DFT results

According to the relaxation of a second structure type (r2SCAN), ZrNH (P-62m) has a DFT energy gap difference (ZrBeSi-type minus starting phase) of 0.11 eV and a relative volume change on going to the ZrBeSi-type phase of -2.8 %.
At the the relaxation of a second structure type (r2SCAN) level, CaNaSb (#62) shows a DFT energy gap difference (ZrBeSi-type minus starting phase) of -1.1 eV and a relative volume change on going to the ZrBeSi-type phase of -2.7 %.